DFT results

cubic gallium antimonide, substitutional Sr impurity at the Ga site
functional: r2SCAN+rVV10 with HSE06 band edges
remark: an unsure finite-size correction; not converged with the cell's size; spin-orbit coupling matters here, and is left out; a charge may not be stable; this method missed its lab check
(+/0) defect level above the top of the valence band: 0.13 eV
(+/0) defect level below the bottom of the conduction band: 0.75 eV

β-silicon carbide, substitutional Ag impurity at the Si site, 3C polytype, charge +1, spin 1, about C3v symmetry, nucleus: C with 4 Si at 1.88 to 1.89 Å, 2.91 Å from the atom with the most spin, mean of 6 alike
functional: DFT-HSE06
isotropic HFCC for ¹³C: 6.95 MHz
axial component b of the carbon-13 hyperfine tensor (A∥ = a + 2b): 2.28 MHz
∫(ρ↑ − ρ↓) dV over the atom's Voronoi cell: 0.040 electrons
l = 0 projected spin population in the atom's PAW sphere: 0.003 electrons
p contribution to the site's PAW-sphere spin magnetisation: 0.024 electrons

single Sr atom on free-standing ML 1T-ZrS2 with a top-bottom S vacancy pair at the shortest possible separation
functional: RPBE on r2SCAN+rVV10 geometries
remark: not checked against measurements; the empty opening is metastable; assumes that the spin changes freely
through-sheet diffusion barrier from where the atom lands: 1.80 eV

zinc-blende ZnS [F-43m], substitutional P impurity at the S site, charge +3, C1 symmetry, local vibrational mode: the 2nd highest of 4 found about its light atoms, mainly a stretch of S-P
functional: HSE06 at r2SCAN's lattice
remark: the defect has a further local mode, which wasn't calculated; the cell may be too small
harmonic vibrational frequency (64-site supercell, single k-point): 437 cm^-1

BaF2(111), reaction Ba(HCOO)* + F* → Ba vacancy + BaF(HCOO)(g) at a top Ba atom (originally bonded to 7 F), 1.48 nm² cell
functional: ωB97M-V//r2SCAN+rVV10
remark: not checked against measurements
energy cost of releasing the etch product from the surface into the gas phase: 5.71 eV

Co(NO) on Al/Co-terminated CoAl(110) with 11.0 preadsorbed O atoms/nm², supercell area of 0.91 nm²
functional: RPBE//rev-vdW-DF2
remark: the same calculation in rev-vdW-DF2 missed its lab check on clean surfaces; may include the slab's own magnetism
formation energy ΔEf with respect to solid cobalt and gaseous NH3, H2O and H2: 2.84 eV

the reaction Hf(NH3)Br2* → Hf(HBr)(NH2)Br* on Hf/N-terminated HfN(100)
functional: harmonic transition-state theory on rev-vdW-DF2
remark: this method missed its lab check on barriers; only an estimate, as no saddle converged
log10 of the forward rate coefficient in s⁻¹ at 200 °C: -2.6
log10 of the forward rate coefficient in s⁻¹ at 300 °C: 0.1
log10 of the forward rate coefficient in s⁻¹ at 400 °C: 2.0
log10(k_−1/s⁻¹), reverse step, T = 300 °C: 11.5

H-saturated 3C-SiC(001) (2×1) surface, neutral Al atom on Si's site, 1.52 nm² supercell
functional: RPBE//r2SCAN+rVV10
remark: r2SCAN+rVV10 missed its lab check; a carrier lies partly on the slab's underside
energy change on moving the atom from the ninth layer to the top layer: -0.07 eV
E_seg(9→3), inter-row site, negative = favourable: 0.11 eV
segregation energy from layer 9 to the outermost layer with the H at that surface site desorbed as ½ H2, negative if favored: -0.28 eV

the reaction Cu(hfac)(vtms)* + O* → Cu(vtms)* + CF3C(O)2CHC(CF3)O* on Cu(111), hfac: hexafluoroacetylacetonate, vtms: vinyltrimethylsilane, SiC5H12
functional: rev-vdW-DF2
remark: this method missed its lab check; only an estimate, as no saddle converged
transition-state energy relative to the separately adsorbed reactants: 0.78 eV

third transition state for cleavage of the Si–Ge bond in the SiGe cluster model Si(OH)F2-GeH3 by OH⁻ in aqueous solution, 3 further explicit waters, etchant at 1 mol/L, associative path; at this point: H transfer
functional: B3LYP-D4/C-PCM
Si–Ge(leaving group) distance: 4.136 angstrom
imaginary frequency magnitude: 1142 cm^-1

the gas-phase ligand exchange Cu(P(CH3)3)Cp + Al(CH3)3 → Cu(P(CH3)3)(CH3) + Al(CH3)2Cp
functional: PW6B95-D3(BJ)//ωB97X-D3(BJ)
remark: not checked against measurements
H(TS) − ΣH(isolated starting reactants) at 298 K for step 1 of 2 on the singlet path: -42.8 kJ/mol

polar Pca2₁ ZrO2 with anion-site C at 1.56% and charge-compensating O vacancies at 1.56% of the O sites, fully relaxed (zero stress), Zr32CO62 supercell, single ferroelectric domain, Voigt axes 1 ∥ long lattice vector and 3 ∥ P counted from fluorite
functional: r2SCAN+rVV10
remark: not checked against measurements
piezoelectric tensor element e33: -1.20 C m⁻²
piezoelectric tensor element e31: -1.28 C m⁻²
piezoelectric tensor element e32: -1.60 C m⁻²
piezoelectric tensor element e15: -0.13 C m⁻²
piezoelectric tensor element e24: 0.88 C m⁻²